Calculated properties

- cadmium mercury sulfide CdHg4S5 [I-4]: HSE06 theoretical energy gap 0.76 eV